{"formula": "amorphous organosilicate dielectric (SiCOH) averaging 0.67 methyl groups per silicon atom (simulated as Si27C18O45H54)", "case": "one NH3 molecule, saddle point at one cell's diffusion bottleneck, centred 2.18 Å from the closest atom of the pristine glass, with a shortest contact of 2.12 Å (H–H)", "xc": "r²SCAN+rVV10", "remark": "the glass is a bond-switching model", "rigid-host harmonic frequency ω of guest mode 7 (in descending order of frequency) [cm⁻¹]": 270, "rigid-host harmonic frequency ω of guest mode 8 (in descending order of frequency) [cm⁻¹]": 210, "rigid-host harmonic frequency ω of guest mode 9 (in descending order of frequency) [cm⁻¹]": 170, "rigid-host harmonic frequency ω of guest mode 10 (in descending order of frequency) [cm⁻¹]": 160, "rigid-host harmonic frequency ω of guest mode 11 (in descending order of frequency) [cm⁻¹]": 120}
{"formula": "OH-containing amorphous SiO2 (OH/Si molar ratio 1/6, cell composition Si36O75H6)", "case": "one CO2 molecule, at one cell's bottleneck, in a ring of 10 Si and 10 O atoms, centred 1.91 Å from the nearest atom of the undisturbed glass, closest contact O to H 2.18 Å, at the transition state", "xc": "r²SCAN+rVV10", "remark": "the glass is a bond-switching model", "rigid-host harmonic frequency ω of guest mode 7 (in descending order of frequency) [cm⁻¹]": 200, "rigid-host harmonic frequency ω of guest mode 8 (in descending order of frequency) [cm⁻¹]": 140}
{"formula": "densified amorphous SiO2", "case": "one NH3 molecule, at one cell's lowest site, centred 1.84 Å from the nearest atom of the undisturbed glass, closest contact H to O 1.84 Å, at rest", "xc": "r²SCAN+rVV10", "remark": "the glass is a bond-switching model", "rigid-host harmonic frequency ω of guest mode 7 (in descending order of frequency) [cm⁻¹]": 880, "rigid-host harmonic frequency ω of guest mode 8 (in descending order of frequency) [cm⁻¹]": 810, "rigid-host harmonic frequency ω of guest mode 9 (in descending order of frequency) [cm⁻¹]": 510, "rigid-host harmonic frequency ω of guest mode 10 (in descending order of frequency) [cm⁻¹]": 360, "rigid-host harmonic frequency ω of guest mode 11 (in descending order of frequency) [cm⁻¹]": 330, "rigid-host harmonic frequency ω of guest mode 12 (in descending order of frequency) [cm⁻¹]": 140}
{"formula": "amorphous carbon hydrogenated to 36 at.% H (model composition C96H54)", "case": "one HCl molecule, most stable site in a single supercell, center 2.78 Å from the nearest unperturbed host atom, shortest guest–host distance d(H–C) = 2.22 Å, static", "xc": "r²SCAN+rVV10", "remark": "the glass is a bond-switching model; for the intact gas, which may also react with the glass", "largest harmonic wavenumber of the guest species with the host immobilized [cm⁻¹]": 2530, "harmonic vibrational frequency of the guest's 2nd highest mode with the glass atoms frozen [cm⁻¹]": 430, "harmonic wavenumber ν̃ of the 3rd highest guest mode in a rigid glass matrix [cm⁻¹]": 400, "rigid-host harmonic frequency ω of guest mode 4 (in descending order of frequency) [cm⁻¹]": 90, "rigid-host harmonic frequency ω of guest mode 5 (in descending order of frequency) [cm⁻¹]": 70, "rigid-host harmonic frequency ω of guest mode 6 (in descending order of frequency) [cm⁻¹]": 50}
{"formula": "Al2O3 in the amorphous state", "case": "one He atom, most stable site in a single supercell, center 2.34 Å from the nearest unperturbed host atom, shortest guest–host distance d(He–Al) = 2.36 Å, static", "xc": "r²SCAN+rVV10", "remark": "a learned potential made the glass", "largest harmonic wavenumber of the guest species with the host immobilized [cm⁻¹]": 420, "harmonic vibrational frequency of the guest's 2nd highest mode with the glass atoms frozen [cm⁻¹]": 280, "harmonic wavenumber ν̃ of the 3rd highest guest mode in a rigid glass matrix [cm⁻¹]": 180}
{"formula": "borophosphosilicate glass (Si28B6P4O75, B:P:Si = 3:2:14)", "case": "one H2O molecule, most stable site in a single supercell, center 1.99 Å from the nearest unperturbed host atom, shortest guest–host distance d(H–O) = 1.54 Å, static", "xc": "r²SCAN+rVV10", "remark": "the glass is a bond-switching model", "largest harmonic wavenumber of the guest species with the host immobilized [cm⁻¹]": 3590, "harmonic vibrational frequency of the guest's 2nd highest mode with the glass atoms frozen [cm⁻¹]": 2740, "harmonic wavenumber ν̃ of the 3rd highest guest mode in a rigid glass matrix [cm⁻¹]": 1600, "rigid-host harmonic frequency ω of guest mode 4 (in descending order of frequency) [cm⁻¹]": 1140, "rigid-host harmonic frequency ω of guest mode 5 (in descending order of frequency) [cm⁻¹]": 980, "rigid-host harmonic frequency ω of guest mode 6 (in descending order of frequency) [cm⁻¹]": 610}
{"formula": "Al2SiO5 in the amorphous state", "case": "one H2O molecule, most stable site in a single supercell, center 2.35 Å from the nearest unperturbed host atom, shortest guest–host distance d(H–O) = 1.55 Å, static", "xc": "r²SCAN+rVV10", "remark": "a learned potential made the glass; for the intact gas, which may also react with the glass", "rigid-host harmonic frequency ω of guest mode 7 (in descending order of frequency) [cm⁻¹]": 380, "rigid-host harmonic frequency ω of guest mode 8 (in descending order of frequency) [cm⁻¹]": 310, "rigid-host harmonic frequency ω of guest mode 9 (in descending order of frequency) [cm⁻¹]": 200}
{"formula": "OSG (SiCOH) with a Si-CH2-Si to Si-O-Si ratio of 1:3 (Si32C16O48H32 cell)", "case": "one H2 molecule, in the transition state at the diffusion bottleneck of one model cell, within a ring of 9 silicon, 1 carbon and 8 oxygen atoms, centred 2.17 Å from the nearest atom of the undistorted glass, with a closest contact of 2.06 Å between H and H", "xc": "r²SCAN+rVV10", "remark": "the glass is a bond-switching model", "largest harmonic wavenumber of the guest species with the host immobilized [cm⁻¹]": 4460, "harmonic vibrational frequency of the guest's 2nd highest mode with the glass atoms frozen [cm⁻¹]": 730, "harmonic wavenumber ν̃ of the 3rd highest guest mode in a rigid glass matrix [cm⁻¹]": 500, "rigid-host harmonic frequency ω of guest mode 4 (in descending order of frequency) [cm⁻¹]": 460, "rigid-host harmonic frequency ω of guest mode 5 (in descending order of frequency) [cm⁻¹]": 260}
{"formula": "H-containing amorphous SiOCN (11 at.% H, simulated as Si40O40N18C10H14)", "case": "one He atom, most stable site in a single supercell, center 3.01 Å from the nearest unperturbed host atom, shortest guest–host distance d(He–H) = 3.01 Å, static", "xc": "r²SCAN+rVV10", "remark": "the glass is a bond-switching model", "largest harmonic wavenumber of the guest species with the host immobilized [cm⁻¹]": 90}
{"formula": "amorphous MgSiO3", "case": "one H2 molecule, at one cell's bottleneck, in a ring of 4 Mg, 1 Si and 5 O atoms, centred 1.81 Å from the nearest atom of the undisturbed glass, closest contact H to O 1.87 Å, at the transition state", "xc": "r²SCAN+rVV10", "remark": "a learned potential made the glass; bonds of the glass change; counted from a lower form of the glass", "largest harmonic wavenumber of the guest species with the host immobilized [cm⁻¹]": 4230, "harmonic vibrational frequency of the guest's 2nd highest mode with the glass atoms frozen [cm⁻¹]": 860, "harmonic wavenumber ν̃ of the 3rd highest guest mode in a rigid glass matrix [cm⁻¹]": 780, "rigid-host harmonic frequency ω of guest mode 4 (in descending order of frequency) [cm⁻¹]": 770, "rigid-host harmonic frequency ω of guest mode 5 (in descending order of frequency) [cm⁻¹]": 610}
{"formula": "a-Si:H with 10 at.% H (H12Si108 model)", "case": "one HCl molecule, at one cell's bottleneck, in a ring of 11 Si atoms, centred 1.25 Å from the nearest atom of the undisturbed glass, closest contact H to H 1.99 Å, at the transition state", "xc": "r²SCAN+rVV10", "remark": "a learned potential made the glass; for the intact gas, which may also react with the glass", "largest harmonic wavenumber of the guest species with the host immobilized [cm⁻¹]": 2470, "harmonic vibrational frequency of the guest's 2nd highest mode with the glass atoms frozen [cm⁻¹]": 550, "harmonic wavenumber ν̃ of the 3rd highest guest mode in a rigid glass matrix [cm⁻¹]": 390, "rigid-host harmonic frequency ω of guest mode 4 (in descending order of frequency) [cm⁻¹]": 280, "rigid-host harmonic frequency ω of guest mode 5 (in descending order of frequency) [cm⁻¹]": 160}
{"formula": "amorphous Si44N62H26 (a model of SiN:H at 20 at.% H concentration)", "case": "one Ne atom, most stable site in a single supercell, center 2.94 Å from the nearest unperturbed host atom, shortest guest–host distance d(Ne–H) = 2.94 Å, static", "xc": "r²SCAN+rVV10", "remark": "the glass is a bond-switching model", "largest harmonic wavenumber of the guest species with the host immobilized [cm⁻¹]": 60, "harmonic vibrational frequency of the guest's 2nd highest mode with the glass atoms frozen [cm⁻¹]": 30}
{"formula": "TiSi2O6 in the amorphous state", "case": "one H2 molecule, saddle-point configuration at one model cell's migration bottleneck, inside a ring containing 2 Ti, 4 Si and 6 O, centre 1.94 Å from the nearest atom of the guest-free glass, minimum guest–host distance 2.26 Å (H–O)", "xc": "r²SCAN+rVV10", "remark": "a learned potential made the glass", "largest harmonic wavenumber of the guest species with the host immobilized [cm⁻¹]": 4430, "harmonic vibrational frequency of the guest's 2nd highest mode with the glass atoms frozen [cm⁻¹]": 680, "harmonic wavenumber ν̃ of the 3rd highest guest mode in a rigid glass matrix [cm⁻¹]": 480, "rigid-host harmonic frequency ω of guest mode 4 (in descending order of frequency) [cm⁻¹]": 380, "rigid-host harmonic frequency ω of guest mode 5 (in descending order of frequency) [cm⁻¹]": 280}
{"formula": "Si4O5N2 in the amorphous state", "case": "one CH4 molecule, most stable site in a single supercell, center 3.21 Å from the nearest unperturbed host atom, shortest guest–host distance d(H–O) = 2.49 Å, static", "xc": "r²SCAN+rVV10", "remark": "a learned potential made the glass", "largest harmonic wavenumber of the guest species with the host immobilized [cm⁻¹]": 3150, "harmonic vibrational frequency of the guest's 2nd highest mode with the glass atoms frozen [cm⁻¹]": 3140, "harmonic wavenumber ν̃ of the 3rd highest guest mode in a rigid glass matrix [cm⁻¹]": 3130, "rigid-host harmonic frequency ω of guest mode 4 (in descending order of frequency) [cm⁻¹]": 3020, "rigid-host harmonic frequency ω of guest mode 5 (in descending order of frequency) [cm⁻¹]": 1550, "rigid-host harmonic frequency ω of guest mode 6 (in descending order of frequency) [cm⁻¹]": 1540}
{"formula": "Al3O3N in the amorphous state", "case": "one He atom, most stable site in a single supercell, center 2.54 Å from the nearest unperturbed host atom, shortest guest–host distance d(He–O) = 2.57 Å, static", "xc": "r²SCAN+rVV10", "remark": "a learned potential made the glass", "largest harmonic wavenumber of the guest species with the host immobilized [cm⁻¹]": 340, "harmonic vibrational frequency of the guest's 2nd highest mode with the glass atoms frozen [cm⁻¹]": 220, "harmonic wavenumber ν̃ of the 3rd highest guest mode in a rigid glass matrix [cm⁻¹]": 160}
{"formula": "fluorosilicate glass (SiOF) with 7% F (modelled as Si36F8O68)", "case": "one NH3 molecule, at one cell's lowest site, centred 2.38 Å from the nearest atom of the undisturbed glass, closest contact N to Si 1.99 Å, at rest", "xc": "r²SCAN+rVV10", "remark": "the glass is a bond-switching model", "largest harmonic wavenumber of the guest species with the host immobilized [cm⁻¹]": 3540, "harmonic vibrational frequency of the guest's 2nd highest mode with the glass atoms frozen [cm⁻¹]": 3530, "harmonic wavenumber ν̃ of the 3rd highest guest mode in a rigid glass matrix [cm⁻¹]": 3420, "rigid-host harmonic frequency ω of guest mode 4 (in descending order of frequency) [cm⁻¹]": 1640, "rigid-host harmonic frequency ω of guest mode 5 (in descending order of frequency) [cm⁻¹]": 1620, "rigid-host harmonic frequency ω of guest mode 6 (in descending order of frequency) [cm⁻¹]": 1300}
{"formula": "P-doped amorphous SiO2 (PSG) with eight Si atoms for every P atom (simulation cell Si32P4O74)", "case": "one triplet O2 molecule, static, min.-energy site, 1 cell, d(center–nearest atom) = 3.27 Å in pristine glass, min. contact d(O···O) = 3.20 Å", "xc": "r²SCAN+rVV10", "remark": "the glass is a bond-switching model; the search can miss sites where the gas takes an electron or reacts", "largest harmonic wavenumber of the guest species with the host immobilized [cm⁻¹]": 1630, "harmonic vibrational frequency of the guest's 2nd highest mode with the glass atoms frozen [cm⁻¹]": 80, "harmonic wavenumber ν̃ of the 3rd highest guest mode in a rigid glass matrix [cm⁻¹]": 60, "rigid-host harmonic frequency ω of guest mode 4 (in descending order of frequency) [cm⁻¹]": 50, "rigid-host harmonic frequency ω of guest mode 5 (in descending order of frequency) [cm⁻¹]": 40}
{"formula": "amorphous Si3N4", "case": "one Kr atom, at one cell's bottleneck, in a ring of 5 Si and 5 N atoms, centred 1.68 Å from the nearest atom of the undisturbed glass, closest contact Kr to Si 2.39 Å, at the transition state", "xc": "r²SCAN+rVV10", "remark": "a learned potential made the glass; bonds of the glass change; a lower path may be missing", "largest harmonic wavenumber of the guest species with the host immobilized [cm⁻¹]": 290, "harmonic vibrational frequency of the guest's 2nd highest mode with the glass atoms frozen [cm⁻¹]": 240}
{"formula": "AlN in the amorphous state", "case": "one Ne atom, transition structure at the limiting constriction of one cell, 4 Al/4 N ring, centered 1.68 Å from the closest atom of the pristine network, d_min(Ne–Al) = 2.04 Å", "xc": "r²SCAN+rVV10", "remark": "a learned potential made the glass; bonds of the glass change", "largest harmonic wavenumber of the guest species with the host immobilized [cm⁻¹]": 530, "harmonic vibrational frequency of the guest's 2nd highest mode with the glass atoms frozen [cm⁻¹]": 350}
{"formula": "methylated silica glass (SiCOH) with three Si atoms per methyl group (simulation cell Si30C10O55H30)", "case": "one CO2 molecule, transition-state structure in one cell's limiting constriction, whose centre lies 2.33 Å from the nearest atom of the undistorted network, shortest contact 2.23 Å from guest O to host H", "xc": "r²SCAN+rVV10", "remark": "the glass is a bond-switching model", "largest harmonic wavenumber of the guest species with the host immobilized [cm⁻¹]": 2410, "harmonic vibrational frequency of the guest's 2nd highest mode with the glass atoms frozen [cm⁻¹]": 1350, "harmonic wavenumber ν̃ of the 3rd highest guest mode in a rigid glass matrix [cm⁻¹]": 640, "rigid-host harmonic frequency ω of guest mode 4 (in descending order of frequency) [cm⁻¹]": 630, "rigid-host harmonic frequency ω of guest mode 5 (in descending order of frequency) [cm⁻¹]": 150, "rigid-host harmonic frequency ω of guest mode 6 (in descending order of frequency) [cm⁻¹]": 90}
{"formula": "amorphous SiBCN with 8% H (modelled as Si28B24N54C8H10)", "case": "one H2O molecule, at one cell's lowest site, centred 1.93 Å from the nearest atom of the undisturbed glass, closest contact H to N 1.58 Å, at rest", "xc": "r²SCAN+rVV10", "remark": "the glass is a bond-switching model; for the intact gas, which may also react with the glass", "largest harmonic wavenumber of the guest species with the host immobilized [cm⁻¹]": 3510, "harmonic vibrational frequency of the guest's 2nd highest mode with the glass atoms frozen [cm⁻¹]": 2360, "harmonic wavenumber ν̃ of the 3rd highest guest mode in a rigid glass matrix [cm⁻¹]": 1410, "rigid-host harmonic frequency ω of guest mode 4 (in descending order of frequency) [cm⁻¹]": 1030, "rigid-host harmonic frequency ω of guest mode 5 (in descending order of frequency) [cm⁻¹]": 910, "rigid-host harmonic frequency ω of guest mode 6 (in descending order of frequency) [cm⁻¹]": 570}
{"formula": "hydrogenated a-SiCN containing 21 atom % H (Si46N32C26H28 supercell)", "case": "one NH3 molecule, in the transition state at the diffusion bottleneck of one model cell, within a ring of 7 silicon, 5 carbon and 2 nitrogen atoms, centred 1.05 Å from the nearest atom of the undistorted glass, with a closest contact of 1.61 Å between H and H", "xc": "r²SCAN+rVV10", "remark": "the glass is a bond-switching model; for the intact gas, which may also react with the glass; one of the path's saddles is unconfirmed, so the barrier may be too low; a lower path may be missing", "rigid-host harmonic frequency ω of guest mode 7 (in descending order of frequency) [cm⁻¹]": 670, "rigid-host harmonic frequency ω of guest mode 8 (in descending order of frequency) [cm⁻¹]": 540, "rigid-host harmonic frequency ω of guest mode 9 (in descending order of frequency) [cm⁻¹]": 430, "rigid-host harmonic frequency ω of guest mode 10 (in descending order of frequency) [cm⁻¹]": 320, "rigid-host harmonic frequency ω of guest mode 11 (in descending order of frequency) [cm⁻¹]": 280}
{"formula": "amorphous sp²-BN", "case": "one Ne atom, most stable site in a single supercell, center 3.01 Å from the nearest unperturbed host atom, shortest guest–host distance d(Ne–B) = 3.07 Å, static", "xc": "r²SCAN+rVV10", "remark": "the glass is a bond-switching model; bonds of the glass change; counted from a lower form of the glass", "largest harmonic wavenumber of the guest species with the host immobilized [cm⁻¹]": 90, "harmonic vibrational frequency of the guest's 2nd highest mode with the glass atoms frozen [cm⁻¹]": 60, "harmonic wavenumber ν̃ of the 3rd highest guest mode in a rigid glass matrix [cm⁻¹]": 40}
{"formula": "hydrogenated a-SiCN containing 39 atom % H (Si36N22C28H54 supercell)", "case": "one CO2 molecule, transition-state geometry, one cell's bottleneck, ring composition 12 Si, 5 C, 7 N, center 1.79 Å from the nearest unperturbed host atom, shortest guest–host distance 1.99 Å (O–H)", "xc": "r²SCAN+rVV10", "remark": "the glass is a bond-switching model; for the intact gas, which may also react with the glass", "largest harmonic wavenumber of the guest species with the host immobilized [cm⁻¹]": 2410, "harmonic vibrational frequency of the guest's 2nd highest mode with the glass atoms frozen [cm⁻¹]": 1350, "harmonic wavenumber ν̃ of the 3rd highest guest mode in a rigid glass matrix [cm⁻¹]": 620, "rigid-host harmonic frequency ω of guest mode 4 (in descending order of frequency) [cm⁻¹]": 570, "rigid-host harmonic frequency ω of guest mode 5 (in descending order of frequency) [cm⁻¹]": 280, "rigid-host harmonic frequency ω of guest mode 6 (in descending order of frequency) [cm⁻¹]": 240}
{"formula": "Ta3N5 in the amorphous state", "case": "one H2O molecule, most stable site in a single supercell, center 2.25 Å from the nearest unperturbed host atom, shortest guest–host distance d(H–N) = 1.71 Å, static", "xc": "r²SCAN+rVV10", "remark": "a learned potential made the glass; for the intact gas, which may also react with the glass", "largest harmonic wavenumber of the guest species with the host immobilized [cm⁻¹]": 3490, "harmonic vibrational frequency of the guest's 2nd highest mode with the glass atoms frozen [cm⁻¹]": 2780, "harmonic wavenumber ν̃ of the 3rd highest guest mode in a rigid glass matrix [cm⁻¹]": 1590, "rigid-host harmonic frequency ω of guest mode 4 (in descending order of frequency) [cm⁻¹]": 850, "rigid-host harmonic frequency ω of guest mode 5 (in descending order of frequency) [cm⁻¹]": 710, "rigid-host harmonic frequency ω of guest mode 6 (in descending order of frequency) [cm⁻¹]": 600}
{"formula": "ZrO2 in the amorphous state", "case": "one Kr atom, saddle-point configuration at one amorphous cell's Zr5O5 ring bottleneck, nearest atom 1.78 Å from the center in the gas-free matrix, minimum penetrant–matrix distance Kr–O 2.50 Å", "xc": "r²SCAN+rVV10", "remark": "a learned potential made the glass; bonds of the glass change; a lower path may be missing", "largest harmonic wavenumber of the guest species with the host immobilized [cm⁻¹]": 230, "harmonic vibrational frequency of the guest's 2nd highest mode with the glass atoms frozen [cm⁻¹]": 170}
{"formula": "hydrogenated amorphous silicon carbide (SiC:H) with 42% H (modelled as Si40C44H60)", "case": "one He atom, at one cell's lowest site, centred 2.12 Å from the nearest atom of the undisturbed glass, closest contact He to H 2.13 Å, at rest", "xc": "r²SCAN+rVV10", "remark": "the glass is a bond-switching model", "largest harmonic wavenumber of the guest species with the host immobilized [cm⁻¹]": 240, "harmonic vibrational frequency of the guest's 2nd highest mode with the glass atoms frozen [cm⁻¹]": 180, "harmonic wavenumber ν̃ of the 3rd highest guest mode in a rigid glass matrix [cm⁻¹]": 100}
{"formula": "TiO2 in the amorphous state", "case": "one H2O molecule, most stable site in a single supercell, center 2.39 Å from the nearest unperturbed host atom, shortest guest–host distance d(H–O) = 1.56 Å, static", "xc": "r²SCAN+rVV10", "remark": "a learned potential made the glass; for the intact gas, which may also react with the glass", "largest harmonic wavenumber of the guest species with the host immobilized [cm⁻¹]": 3610, "harmonic vibrational frequency of the guest's 2nd highest mode with the glass atoms frozen [cm⁻¹]": 3020, "harmonic wavenumber ν̃ of the 3rd highest guest mode in a rigid glass matrix [cm⁻¹]": 1610, "rigid-host harmonic frequency ω of guest mode 4 (in descending order of frequency) [cm⁻¹]": 880, "rigid-host harmonic frequency ω of guest mode 5 (in descending order of frequency) [cm⁻¹]": 720, "rigid-host harmonic frequency ω of guest mode 6 (in descending order of frequency) [cm⁻¹]": 600}